{"formula": "C36H34N2", "sg": "P-1, No. 2", "xc": "r2SCAN+rVV10 shifted to the HSE06 gap", "calculated absorption onset energy minus bandgap [eV]": 0.04, "absorption threshold for vertical transitions at α = 10 μm⁻¹ [eV]": 2.91, "linear absorption coefficient (direct transitions, 589 nm) [per μm]": 0.00, "ideal solar cell efficiency for a 0.5 μm thick absorber with direct absorption only [%]": 5.5}